Calculated properties

[hybrid DFT (HSE06)] beta-Si₃N₄ (P6₃/m), B_Si, charge 0, spin 1/2, about Cs symmetry, nucleus: N with 3 Si at 1.74 to 1.75 Å, 2.81 Å from the atom with the most spin, mean of 2 alike: ¹⁴N HFC principal value Aii (lowest in magnitude) = 0.91 MHz, nitrogen-14 hyperfine interaction tensor eigenvalue with the middle absolute value = 0.91 MHz, A(¹⁴N) principal value (largest in magnitude) = 15.5 MHz, core-polarization contribution to the ¹⁴N isotropic hyperfine coupling constant = -4.71 MHz
[hybrid DFT (HSE06)] N2 O1 Si2 (Cmc2₁), O_N-V_N, charge -1, spin 1/2, about C1 symmetry, nucleus: N with 3 Si at 1.71 to 1.80 Å, 3.77 Å from the atom with the most spin: ¹⁴N HFC principal value Aii (lowest in magnitude) = 29.9 MHz, nitrogen-14 hyperfine interaction tensor eigenvalue with the middle absolute value = 30.2 MHz, A(¹⁴N) principal value (largest in magnitude) = 35.9 MHz, core-polarization contribution to the ¹⁴N isotropic hyperfine coupling constant = -1.21 MHz
[hybrid DFT (HSE06)] w-AlN, Nᵢ, charge 0, spin 1/2, about Cs symmetry, nucleus: N with 1 N at 1.36 Å and 3 Al at 1.84 to 2.23 Å, part of the defect, 1.36 Å from the atom with the most spin: ¹⁴N HFC principal value Aii (lowest in magnitude) = -8.82 MHz, nitrogen-14 hyperfine interaction tensor eigenvalue with the middle absolute value = -9.22 MHz, A(¹⁴N) principal value (largest in magnitude) = 31.4 MHz, core-polarization contribution to the ¹⁴N isotropic hyperfine coupling constant = -12.6 MHz
[hybrid DFT (HSE06)] wurtzite GaN (P63mc), Li on Ga's site, charge +1, spin 3/2, about Cs symmetry, nucleus: N with 3 Ga at 1.95 Å and 1 Li at 2.20 Å, with the most spin, mean of 3 alike (remark: a lower, rearranged state exists; the ground state is unsure): ¹⁴N HFC principal value Aii (lowest in magnitude) = -3.02 MHz, nitrogen-14 hyperfine interaction tensor eigenvalue with the middle absolute value = -3.13 MHz, A(¹⁴N) principal value (largest in magnitude) = 29.9 MHz, core-polarization contribution to the ¹⁴N isotropic hyperfine coupling constant = -11.5 MHz